We ran PBEsol (partly with r2SCAN force constants) + T-matrix and Boltzmann transport on Bi_{Si} in 4H-silicon carbide (P63mc, hexagonal) (4H phase, 1×10²⁰ cm⁻³ defects on Si h sites, charge state +1, without free-carrier scattering, orientationally averaged) (remark: the same calculation in r2SCAN missed its lab check on dopants that give free carriers; from a small supercell, whose images affect the defect strongly) and found that its LTC at 300 K with the defect modelled solely by its mass difference ΔM is 127 W/mK.
When Ir on C's site in C (Fd-3m) (charge +1, no free-carrier scattering) is calculated with HSE06 (partly with r2SCAN force constants) + T-matrix and Boltzmann transport (remark: the same calculation in r2SCAN missed its lab check on dopants that give free carriers; rough, as it's largely extrapolated to long waves; from a small supercell, whose images affect the defect strongly), the lattice thermal conductivity (LTC) with 1 × 10^21 defects/cm^3 at T = 300 K is 98.9 W/mK.
We ran r2SCAN + T-matrix and Boltzmann transport on Zn_{Ga} in beta-gallium oxide (tetrahedral Ga position, defect charge -1, defect conc. 1E20/cm³, carrier–phonon scattering omitted, directional avg.) (remark: this method missed its lab check on dopants that give free carriers; the defect's scattering is probably a little low) and found that its lattice thermal conductivity κL at 300 K for a boundary mean free path of 20 nm is 5.86 W/mK, its lattice thermal conductivity κL at 300 K for a boundary mean free path of 100 nm is 9.60 W/mK and its lattice thermal conductivity κL at 300 K for a boundary mean free path of 1000 nm is 14.6 W/mK.
When V_Ga in zinc-blende gallium phosphide (1×10²⁰ cm⁻³ of defects in the -3 charge state, neglecting phonon-carrier scattering) is calculated with HSE06 (partly with r2SCAN force constants) + T-matrix and Boltzmann transport (remark: the same calculation in r2SCAN missed its lab check on dopants that give free carriers; the defect's scattering is probably a little low; the change in the bonds probably reaches beyond the atoms calculated; from a small supercell, whose images affect the defect strongly; a lower structure may have been missed; this charge state may not be the stable one), the lattice thermal conductivity κL at 300 K for a boundary mean free path of 20 nm is 5.50 W/mK, the lattice thermal conductivity κL at 300 K for a boundary mean free path of 100 nm is 10.3 W/mK and the lattice thermal conductivity κL at 300 K for a boundary mean free path of 1000 nm is 18.5 W/mK.